Simulation summary

V6Mn4CoPd (space group I4/mmm) was studied in GGA-PBEsol, where its calculated density equals 8.020 g/cm3, its average nearest-neighbor distance ⟨d_NN⟩ equals 2.462 Å, its unit-cell edge length a equals 3.963 Å, its lattice constant c equals 18.21 Å, its average nearest-neighbor distance around Co (CN = 8) equals 2.617 Å and its average nearest-neighbor distance around Pd (CN = 8) equals 2.617 Å.
K3TaSeTe3 (space group R3m) (uniaxially strained by +0.8% along [1-100]) was studied in HSE, where its unit-cell edge length a equals 12.34 Å, its lattice constant c equals 7.098 Å, its calculated density equals 4.077 g/cm3, its average nearest-neighbor distance ⟨d_NN⟩ equals 2.808 Å, its minimum first-shell distance around K equals 3.272 Å and its longest center-to-vertex distance in the K coordination polyhedron equals 3.692 Å.
ZrCoNiZn (space group F-43m) (uniaxially strained by -0.5% along [111]) was studied in PET-OMat-S (machine-learned potential) (remark: without LO-TO splitting), where its top zone-centre optical mode equals 224 cm^-1.
tellurium disulfide (space group Fdd2) was studied in AFQMC, where its cohesion energy equals 2.617 eV/atom.
Within GGA-PBEsol, AgCu2Al (space group I4/mmm) is found to have a product of resistivity and electron mean free path, averaged over directions of 7.664 10⁻¹⁶ Ω m², a product of resistivity and electron mean free path in the ab plane of 7.382 10⁻¹⁶ Ω m², a (ρλ)_c of 8.298 10⁻¹⁶ Ω m² and a ν_VRH of 0.368.
Cs2FCl (space group R-3m) was studied in GGA-PBEsol, where its formation energy equals -2.32 eV/atom.
Within PET-OMAD-S (machine-learned potential), BeHgS2 (space group P-4m2) (remark: doubtful: the cell and its end members may not have kept one structure) is found to have a mixing enthalpy with respect to F-43m BeS and F-43m HgS of 72.02 meV/atom.
Y2H2SeS3 (space group Pm) (uniaxially strained by -0.75% along [010]) was studied in r2SCAN+D3(BJ) (remark: without LO-TO splitting), where its top zone-centre optical mode equals 2643 cm^-1.
Ti2CoAl3 (space group R-3m) (with the lattice vectors of Ti2AgAl3) was studied in GGA-PBEsol (remark: without LO-TO splitting), where its top zone-centre optical mode equals 490 cm^-1.
Within BEEF-vdW, Sc6Bi4SeS (space group C2/m) is found to have a cell volume per atom of 25.0 A^3/atom.
Within vdW-DF-C09, half-Heusler TiIrAs (biaxial ε_∥ = +1%, (001) plane) is found to have a computed lowest direct bandgap of 0.868 eV.
Within HSE, Pt5InAs (space group P4/mmm) is found to have a computed bandgap of 0.00 eV.
CaAsH (space group P21/m) was studied in GW (G0W0 from r2SCAN), where its computed bandgap equals 1.63 eV.
HfSeS (space group P3m1) was studied in HSE06+D3(BJ), where its computed bandgap equals 1.44 eV.
Within r²SCAN, BaYF5 (space group P4/mmm) (biaxial ε_∥ = -1.5%, (001) plane) is found to have a unit-cell edge length a of 3.801 Å, a lattice constant c of 6.716 Å, a calculated density of 5.498 g/cm3, an average nearest-neighbor distance ⟨d_NN⟩ of 2.394 Å, a minimum first-shell distance around F of 2.276 Å and a longest center-to-vertex distance in the F coordination polyhedron of 2.837 Å.
Within rev-vdW-DF2, RbRhSe2 (space group R3m) is found to have a directional harmonic mean hole mass ⟨1/m_h*⟩⁻¹ of 1.262 m₀.
L12-ordered NiPt3 was studied in HSE (remark: doubtful), where its magnetization M equals 0.66 μB per atom.
KSnS3 (space group P-1) was studied in r2SCAN+D3(BJ)-ATM, where its electron effective mass equals 0.65 m₀.
Within PET-OMAD-S+D3(BJ) (machine-learned potential), diindium pentatelluride (space group I4/m) (remark: without LO-TO splitting) is found to have a top zone-centre optical mode of 198 cm^-1.
CsKAsH (space group P3m1) was studied in DFT-LDA (remark: doubtful: it relaxed to a cell whose proportions differ from the given one's by over 8%), where its cell volume per atom equals 28.8 A^3/atom.
Within GGA-PBEsol, VCr3Ru4 (space group Im-3m) is found to have a formation energy of 0.11 eV/atom.
Au3TlTiS4 (space group P-43m) was studied in r²SCAN, where its directional harmonic mean hole mass ⟨1/m_h*⟩⁻¹ equals 0.478 m₀ and its maximum zone-centre vibrational frequency of the computational cell equals 392.4 cm^-1.
Within DFT-LDA, InGa2PSb2 (space group P3m1) (at 2 GPa) is found to have a mean density of states in a window of roughly ±0.2 eV centred on E_F of 0.089 states/eV per atom.
BaYSe2F (space group P4/mmm) was studied in DFT-LDA (remark: doubtful: it includes the strain energy of another functional's geometry), where its formation energy equals -2.62 eV/atom.